First-principles data

| crystal | space group | system | method | remark | result |
|---|---|---|---|---|---|
| rhombohedral CdPb<sub>4</sub>STe<sub>4</sub> | No. 166 | P = 8 GPa | TPSS | - | calculated smallest direct gap 0.502 eV |
| LaLuO3 | Pnma | +2% biaxial strain in the (001) plane | GGA-PBEsol | - | energy relative to the unstrained cell 8.452 meV/atom; mean in-plane stress, positive in tension 4.599 GPa |
| tetragonal Al<sub>2</sub>Se<sub>5</sub> | No. 87 | - | AM05 | - | bulk modulus 20 GPa |
| trigonal SSeZr | No. 156 | +1% biaxial strain parallel to (0001) | rev-vdW-DF2 | - | volume 24 Å³/atom |
| monoclinic S<sub>5</sub>TeTi<sub>3</sub> | No. 8 | - | rVV10 | - | volume 21 Å³/atom |
| trigonal Ag<sub>2</sub>LaP<sub>2</sub>Sr | No. 164 | - | LDA | - | density of states within about 0.2 eV of the Fermi level 0.378 states/eV per atom |
| tetragonal GeP<sub>2</sub>Sr | No. 122 | - | SevenNet-0+D3(BJ) (machine-learned potential) | doubtful: it relaxed to a cell whose proportions differ from the given one's by over 8% | volume 23 Å³/atom |
| LaCoSi | P4/nmm | - | SevenNet-0 (machine-learned potential) | - | lowest optical phonon at the zone centre (negative if imaginary) 73.35 cm⁻¹ |
| orthorhombic GeTa | No. 62 | - | HISS | - | calculated band gap 0.0 eV |
| orthorhombic Pt<sub>3</sub>Sc<sub>2</sub>Zr | No. 71 | - | r²SCAN | - | density 11.29 g/cm³; mean distance to the nearest neighbour 2.737 Å; lattice constant a 3.463 Å; lattice constant b 4.308 Å; lattice constant c 15.11 Å; mean distance from the Zr site to its 8 nearest neighbours 2.755 Å |
| monoclinic AlN<sub>4</sub>Sc<sub>3</sub> | No. 12 | +0.75% biaxial strain parallel to (001) | B3LYP | - | calculated smallest direct gap 2.815 eV |
| Li2AlF5 | P4/mmm | - | HSE | - | formation energy -3.1 eV/atom |